DFT results

Compound, Space group, Functional, Ratio of absorption cross-section to particle volume for a small sphere suspended in water at wavelengths of 400 to 700 nm [μm²/μm³], Ratio of absorption cross-section to particle volume for a small sphere suspended in water at wavelengths of 700 to 1350 nm [μm²/μm³]
CaIrGe, P21/c, r2SCAN meta-GGA, 16, 6.5
intermetallic Sr4Pd2In3, No. 12, r2SCAN meta-GGA, 35, 5.4
intermetallic YAg5Zn2, No. 71, r2SCAN meta-GGA, 32, 2.8
Sc2Ni2Pt, P4/mbm, r2SCAN meta-GGA, 16, 5.0
intermetallic ScVFe, No. 74, r2SCAN meta-GGA, 14, 3.7
intermetallic CaPt4Bi12, No. 204, r²SCAN+rVV10, 15, 4.2
Sc3IrGaAl2Ge2, No. 38, r2SCAN meta-GGA, 9.3, 3.5
BaPt2In, P63/mmc, r2SCAN meta-GGA, 25, 5.8
Hf5Si4, P63/mcm, r2SCAN meta-GGA, 13, 5.1
Au5Al3, P4/mmm, r2SCAN meta-GGA, 15, 3.6
BaAuZn, Immm, r2SCAN meta-GGA, 37, 7.0
La4BBrCl4, C2/m, r²SCAN+rVV10, 14, 11
intermetallic YRh2Ga5, No. 71, r2SCAN meta-GGA, 16, 5.6
intermetallic Ca3Au8Bi, No. 160, r2SCAN meta-GGA, 20, 4.1
intermetallic SrLaAu2, No. 225, r2SCAN meta-GGA, 36, 8.0
Sc3O2S2, No. 12, r2SCAN meta-GGA, 5.7, 18